Calculated properties

r2SCAN molecular dynamics predicts that the recoil ejection of F from the surface of dimerized Si₀.₅Ge₀.₅(100) (2×1) precovered with one H per dimer atom and loaded with an additional 3.3 HF per nm² (individual trajectory of fluorine recoiling perpendicularly outward from the very top of the slab, initial kinetic energy 8.195 eV, 1 F–Si bond to the surface, 0 K, 1.22 nm² cell) has an E_kin,⊥ of the F atom at 6.14 fs of 6.45 eV, an E_kin,⊥ of the F atom at 13.36 fs of 4.30 eV, an E_kin,⊥ of the F atom at 22.06 fs of 2.75 eV, an E_kin,⊥ of the F atom at 31.06 fs of 1.88 eV, an E_kin,⊥ of the F atom at 44.56 fs of 1.25 eV and an E_kin,⊥ of the F atom at 59.56 fs of 0.93 eV. r2SCAN+rVV10 predicts that the reaction In(CH3)3(g) → In(CH3)2* + CH3* (dissociative adsorption) at two neighbouring rebonded atoms at a step's foot (bare Si and bare Si) on otherwise hydrogen-covered silicon (001)-(2×1) surface with SB steps in the rebonded configuration (A = 4.73 nm² per surface cell) has a d(In–Si) at the TS (bond formed) of 3.15 Å, a d(C–Si) at the TS (bond formed) of 2.79 Å, a transition-state interatomic distance of the In–C bond broken in the reaction of 2.36 Å and a lower limit of the transition-state imaginary frequency of 306 cm^-1. DFT (r2SCAN) gives interstitial Be in dipalladium silicide in P-62m, #189 a Be Bader charge of 1.49 e, a μ(Be) of 0 Bohr magnetons, a trace of the relaxation volume tensor of 9.0 Å^3, a shortest Be-Pd interatomic distance of 2.30 Å and a shortest Be-Si interatomic distance of 2.43 Å. DD-PBE0 on HSE06 geometries gives a Cl substitutional on O next to a La substitutional on Zr in monoclinic zirconium oxide in P2₁/c, #14 (charge +1, spin 1/2, on the O site with 3 Zr at a mean 2.09 Å, about C1 symmetry, nucleus: O with 3 Zr at 2.03 to 2.18 Å, 2.65 Å from the atom with the most spin) (remark: this charge is never the stable one) an a_iso(¹⁷O) of -7.69 MHz, an axial component of the ¹⁷O hyperfine tensor, (A∥ − A_iso)/2 of -8.10 MHz, a CQ(¹⁷O) of -0.82 MHz and a local spin population from Voronoi analysis of 0.046 electrons.